Calculated properties

crystal, symmetry, case, method, result
LiHSe, Cc, -, GGA-PBEsol, lattice parameter a 5.770 Å; unit-cell parameter b 5.742 Å; c-axis length 6.363 Å
Mg2HgS2Se, Cm, -, r²SCAN, theoretical band gap 1.1 eV
SnSr2O2S2(010), C2/m, 7.6 Å film, GGA-PBEsol, ionization energy 4.7 eV
ordered AgAl0.5Ga0.5S0.5Se1.5, P1, -, PET-OMat-S (machine-learned potential), cell volume per atom 25 Å^3/atom